Task: estimate the r2SCAN result for an O atom (bonded to 2 In and 1 Ga; 2.79 Å from the defect) at an O vacancy holding one H (charge +1; as H on metal; the missing O was bonded to 1 In, 1 Ga and 1 Zn; nearest metals In at 1.9 Å, Ga at 2.3 Å, Zn at 2.4 Å, In at 2.8 Å and In at 3.4 Å) in InGaZnO4 in the amorphous phase (remark: not checked against measurements; a learned potential made the glass; without the cell's charged background, about 0.2 eV higher per unit of positive charge; with the core hole its sign may differ).
Answer: initial-state O 1s binding-energy shift (relative to its element's mean in the defect-free film) 0.34 eV and initial-state O 1s binding-energy shift (relative to the same atom without the defect) 0.47 eV